First-principles data

BaFe2AsN2 (space group P21/m)
functional: r²SCAN
log moment slope with log volume: 1.31
hydrostatic bulk modulus: 45.3 GPa

CrRh4CuGa2 intermetallic (space group P4/mmm)
functional: r²SCAN
log moment slope with log volume: 1.08
hydrostatic bulk modulus: 214 GPa

HfTi3Bi (space group C2/m)
functional: r²SCAN
log moment slope with log volume: 3.79
hydrostatic bulk modulus: 97.6 GPa

RuAsO4 (space group I41md)
functional: r²SCAN
log moment slope with log volume: 0.62
hydrostatic bulk modulus: 224 GPa

CrPd6Te2 (space group I4mm)
functional: r²SCAN
log moment slope with log volume: 0.42
hydrostatic bulk modulus: 108 GPa

Mn2Co (space group Imma)
functional: r²SCAN
log moment slope with log volume: 0.68
hydrostatic bulk modulus: 123 GPa

CoPd3 (space group Imm2)
functional: r²SCAN
log moment slope with log volume: -0.09
hydrostatic bulk modulus: 169 GPa

MnNi12Sn3 intermetallic (space group P4/mmm)
functional: r²SCAN
log moment slope with log volume: 0.96
hydrostatic bulk modulus: 184 GPa

MnFe2Zn6 intermetallic (space group C2/m)
functional: r²SCAN
log moment slope with log volume: 0.54
hydrostatic bulk modulus: 109 GPa

Ni9Ga2Ge (space group P4/mmm)
functional: r²SCAN
log moment slope with log volume: 1.22
hydrostatic bulk modulus: 206 GPa

NbMnCoGa (space group I-4m2)
functional: r²SCAN
log moment slope with log volume: 1.92
hydrostatic bulk modulus: 146 GPa

strontium silver platinum oxide (Sr3AgPtO6) (space group R-3c)
functional: r²SCAN
log moment slope with log volume: 0.60
hydrostatic bulk modulus: 110 GPa

GdPdHg intermetallic (space group P-62m)
functional: r²SCAN
log moment slope with log volume: 0.08
hydrostatic bulk modulus: 91.5 GPa

vanadium tin germanide (V6SnGe) (space group Pm-3)
functional: r²SCAN
log moment slope with log volume: 7.52
hydrostatic bulk modulus: 166 GPa

Ca2BiPtO6 (space group P21/c)
functional: r²SCAN
log moment slope with log volume: 0.18
hydrostatic bulk modulus: 140 GPa

MgIrZn intermetallic (space group Imma)
functional: r²SCAN
log moment slope with log volume: 7.82
hydrostatic bulk modulus: 137 GPa

CFe2GeSc (space group Cmcm)
functional: r²SCAN
log moment slope with log volume: 1.48
hydrostatic bulk modulus: 143 GPa

iron iridium silicide (Fe2IrSi) (space group F-43m)
functional: r²SCAN
log moment slope with log volume: 0.80
hydrostatic bulk modulus: 235 GPa

MgHfCoRh (space group F-43m)
functional: r²SCAN
log moment slope with log volume: 2.97
hydrostatic bulk modulus: 137 GPa

YHf2Zn9 intermetallic (space group R-3m)
functional: r²SCAN
log moment slope with log volume: -0.01
hydrostatic bulk modulus: 107 GPa

TiFe4Al3 intermetallic (space group P4/mmm)
functional: r²SCAN
log moment slope with log volume: 3.55
hydrostatic bulk modulus: 145 GPa

Nb3V (space group Fm-3m)
functional: r²SCAN
log moment slope with log volume: 2.77
hydrostatic bulk modulus: 155 GPa

TiTa5Sn2 (space group P-4m2)
functional: r²SCAN
log moment slope with log volume: 8.03
hydrostatic bulk modulus: 174 GPa

Ni14GaAl intermetallic (space group P4/mmm)
functional: r²SCAN
log moment slope with log volume: 1.01
hydrostatic bulk modulus: 207 GPa